The reaction O-WF3(OH)2* + H2O → O-WF2(OH)3* + HF (co-reactant's ligand exchange; following O-H* + WF6 → O-WF5* + HF and then O-WF5* + H2O → O-WF4(OH)* + HF and then O-WF4(OH)* + H2O → O-WF3(OH)2* + HF; the grafted W is bonded to one O of the surface) on α-cristobalite SiO2(101) with 4.9 single silanols per nm² (1.63 nm² cell) was studied in r2SCAN+rVV10, where its product bond length r(W–O) for the newly formed bond equals 1.97 angstrom.